Computed values

DFT-PBEsol run on CdTi2C (space group R-3m) finished: formation energy from the elements = -0.62 eV per atom
PET-OMAD-S (machine-learned potential) run on monoclinic Ga₂S₂Se₃ (space group Cm) finished: formation energy from the elements = -0.41 eV per atom
DFT (LDA) run on tetragonal Pd₃PtY₄ (space group P4/mmm) (remark: doubtful: it includes the strain energy of another functional's geometry) finished: formation energy from the elements = -0.96 eV per atom
PBEsol+D3(BJ) run on orthorhombic AlBIn₂P₄ (space group Amm2) (remark: doubtful: it includes the strain energy of another functional's geometry) finished: formation energy from the elements = -0.08 eV per atom
r2SCAN+rVV10 run on orthorhombic HNiSe₂ (space group Pmn2₁) finished: formation energy from the elements = -0.21 eV per atom
DFT-HSE06 run on trigonal Hf₂MoSe₃Te₃ (space group P3m1) (remark: doubtful: it includes the strain energy of another functional's geometry) finished: formation energy from the elements = -0.93 eV per atom
r2SCAN+rVV10 run on tetragonal Ag₂Co₄MoTi (space group P-4m2) (remark: doubtful: it includes the strain energy of another functional's geometry) finished: formation energy from the elements = 0.39 eV per atom
DFT (LDA) run on orthorhombic IrPdSr (space group Imma) (remark: doubtful: it includes the strain energy of another functional's geometry) finished: formation energy from the elements = -0.44 eV per atom
DFT (LDA) run on β-B₄O₇Zn (remark: doubtful: it includes the strain energy of another functional's geometry) finished: formation energy from the elements = -2.60 eV per atom
DFT-r2SCAN run on tetragonal Co₂O₅Y₂ (space group P4₂/m) finished: formation energy from the elements = -2.56 eV per atom
DFT-PBEsol run on monoclinic O₃Pd₅S₅ (space group Cm) finished: formation energy from the elements = -0.26 eV per atom
DFT (LDA) run on triclinic HgTe₆Zn₅ (space group P1) (remark: doubtful: it includes the strain energy of another functional's geometry) finished: formation energy from the elements = -0.21 eV per atom
r2SCAN+D3(BJ) run on trigonal Mg₃Se₄Te₂Zn₃ (space group P3m1) (remark: doubtful: it includes the strain energy of another functional's geometry) finished: formation energy from the elements = -1.02 eV per atom
MS-B86bl run on monoclinic Au₃In₄Mg₂Sr₂Zn (space group Cm) (remark: doubtful: it includes the strain energy of another functional's geometry) finished: formation energy from the elements = -0.51 eV per atom
MACE-MPA-0 (machine-learned potential) run on monoclinic AgBaBiS₃ (space group P2₁/m) finished: formation energy from the elements = -0.89 eV per atom
MS-PBEl run on Hf2WC2N (space group Imm2) (remark: doubtful: it includes the strain energy of another functional's geometry) finished: formation energy from the elements = -0.79 eV per atom
DFT-PBEsol run on monoclinic CoNi₃Pt₄ (space group C2/m) finished: formation energy from the elements = -0.09 eV per atom
DFT-HSE06 run on rhombohedral Al₃As₂InP₂ (space group R3m) (remark: doubtful: it includes the strain energy of another functional's geometry) finished: formation energy from the elements = -0.58 eV per atom
PET-OMat-S (machine-learned potential) run on orthorhombic HfInZr₆ (space group Amm2) finished: formation energy from the elements = -0.10 eV per atom
RPA@PBEsol run on tetragonal PtTi (space group P4/nmm) (remark: doubtful: it includes the strain energy of another functional's geometry) finished: formation energy from the elements = -0.79 eV per atom
DFT-r2SCAN run on tetragonal Ir₂Mo₅Ni (space group P-4m2) finished: formation energy from the elements = -0.06 eV per atom
MS2 run on CoNi2Si6 (space group I4/mmm) (remark: doubtful: it includes the strain energy of another functional's geometry) finished: formation energy from the elements = -0.27 eV per atom
DFT-PBEsol run on monoclinic AsO₆P₂Tl (space group P2₁) finished: formation energy from the elements = -1.63 eV per atom
PET-MAD-S 1.6 (machine-learned potential) run on tetragonal PbS₂Sn₄Te₃ (space group I4/mmm) finished: formation energy from the elements = -0.32 eV per atom